compound; space group; system; measured; functional; remark; result
MgK2ZnH6; Fm-3m; -; -; PBEsol+D3(BJ); -; computed band gap Eg 0.31 eV
monoclinic Y6C3Se2S; C2/m, no. 12; -; -; MACE-MPA-0 (machine-learned potential); -; V/N 19.9 Å3/atom
rhombohedral ZrTe2; R-3m, no. 166; -; -; rVV10; -; V/N 32.4 Å3/atom
Al8P4As3Sb; P3m1; -2.25% uniaxial strain along [11-20]; -; HSE06; -; computed band gap Eg 0.63 eV
rhombohedral Sr2SCl2; R-3m, no. 166; -; -; r²SCANh; -; computed minimum vertical band gap 5.209 eV
KInH2F4; I422; -; -; vdW-DF2; -; "elastic constant C13 20.44 GPa; elastic constant C33 53.37 GPa; elastic constant C44 7.42 GPa; νH 0.342; vL (polycrystal) 3.809 km/s; transverse elastic wave velocity in the polycrystal 1.868 km/s"
tetragonal AgNi2VS4; P-42m, no. 111; under uniaxial strain of -1.2% in the [110] direction; -; HSE06; doubtful; computed band gap Eg 1.27 eV
cubic NiAl; P2_13, no. 198; -; NiAl (β′, Pm-3m): formation enthalpy -118 kJ/mol, or -0.611 eV/atom (298 K); HSE06; -; enthalpy of formation -0.69 eV per atom